optB88-vdW run on Ni5Co2Fe (Cmmm, #65) (remark: doubtful: it includes the strain energy of another functional's geometry) finished: energy of mixing from Co3Ni5 and Fe3Ni5 in the Cmmm structure = 3.329 meV/atom
optB88-vdW run on Ni5CoFe2 (Cmmm, #65) (remark: doubtful: it includes the strain energy of another functional's geometry) finished: energy of mixing from Co3Ni5 and Fe3Ni5 in the Cmmm structure = -34.52 meV/atom